Simulation summary

We ran r2SCAN with semicore states on the 96 O atoms in InGaZnO4 with an amorphous structure (defect-free, quenched sample 8) (remark: such values missed their lab check; a learned potential made the glass) and found that its all-site mean magnitude of C_Q (e²qQ/h) for ¹⁷O is 3.62 MHz, its average magnitude of C_Q(¹⁷O) for the 48 O atoms bonded to 3 metals is 4.61 MHz and its average magnitude of C_Q(¹⁷O) for the 47 O atoms bonded to 4 metals is 2.55 MHz.